{"formula": "SrHfO3(001)–TiAl(101) interface", "xc": "r2SCAN+rVV10", "remark": "this method failed a lab check: a work of adhesion's change between two substrates", "W_sep [J/m2]": 1.80, "effective work of adhesion min(W_sep, 2γ_metal) [J/m2]": 1.80, "angle of contact [°]": 97}
{"formula": "AlB2-type YSi2(10-11) grown on HfMo2(100)", "xc": "r2SCAN+rVV10", "W_sep [J/m2]": 4.00, "closest atomic contact across the interface [Å]": 2.43, "Φ(YSi2) − Φ(HfMo2) [eV]": 0.35}
{"formula": "Na2O(111)–Tl(0001) interface", "xc": "r2SCAN+rVV10", "remark": "this method failed a lab check: a work of adhesion's change between two substrates", "W_sep [J/m2]": 0.43, "effective work of adhesion min(W_sep, 2γ_metal) [J/m2]": 0.43, "angle of contact [°]": 95}
{"formula": "SrTiO3(100) grown on trigonal La2O3(0001)", "xc": "r2SCAN+rVV10", "W_sep [J/m2]": 1.52, "closest atomic contact across the interface [Å]": 1.86, "interface dipole barrier [eV]": 0.49}
{"formula": "YB12(100) grown on CaZnF4(001)", "xc": "r2SCAN+rVV10", "remark": "this method failed a lab check: work of separation", "W_sep [J/m2]": 1.09}
{"formula": "W(110) on WC-ended W2C(110) (ζ-Fe2N structure)", "xc": "r2SCAN+rVV10", "W_sep [J/m2]": 5.15, "effective work of adhesion min(W_sep, 2γ_metal) [J/m2]": 5.15, "angle of contact [°]": 72, "interfacial distance [Å]": 1.50}
{"formula": "Na(110) grown on Ge2Sb2Te5(0001)", "xc": "r2SCAN+rVV10", "remark": "this method failed a lab check: work of separation", "W_sep [J/m2]": 0.68}
{"formula": "WB2(0001) grown on CuPN2(100)", "xc": "r2SCAN+rVV10", "remark": "this method failed a lab check: work of separation", "W_sep [J/m2]": 3.25}
{"formula": "rhombohedral MoS2(0001) grown on SrBi2Ta2O9(110)", "xc": "r2SCAN+rVV10", "W_sep [J/m2]": 0.33, "closest atomic contact across the interface [Å]": 2.81, "interface dipole barrier [eV]": -0.11}
{"formula": "ScB2(0001) grown on WS2(0001)", "xc": "r2SCAN+rVV10", "remark": "this method failed a lab check: work of separation", "W_sep [J/m2]": 2.45}
{"formula": "La2SiO5(100) grown on Sr2NBr(0001)", "xc": "r2SCAN+rVV10", "W_sep [J/m2]": 0.25, "closest atomic contact across the interface [Å]": 3.21, "interface dipole barrier [eV]": -0.20}
{"formula": "hexagonal MoTe2(0001) grown on Hf2N2S(0001)", "xc": "r2SCAN+rVV10", "W_sep [J/m2]": 0.60, "closest atomic contact across the interface [Å]": 3.21, "interface dipole barrier [eV]": -0.97}
{"formula": "P42/mnm TaO2(100) on Pbcn MgNb2O6(100)", "xc": "r2SCAN+rVV10", "remark": "this method failed a lab check: work of separation", "W_sep [J/m2]": 1.06}
{"formula": "Y3Ge5(010) grown on NiSi(001)", "xc": "r2SCAN+rVV10", "W_sep [J/m2]": 2.36, "closest atomic contact across the interface [Å]": 2.37, "Φ(Y3Ge5) − Φ(NiSi) [eV]": -0.94}
{"formula": "Hf2Ge(101) grown on CaHCl(001)", "xc": "r2SCAN+rVV10", "remark": "this method failed a lab check: work of separation", "W_sep [J/m2]": 0.43}
{"formula": "P-3m1 AgScSe2(10-14) on P4/nmm BiOF(001)", "xc": "r2SCAN+rVV10", "W_sep [J/m2]": 0.62, "closest atomic contact across the interface [Å]": 2.08, "interface dipole barrier [eV]": 0.90}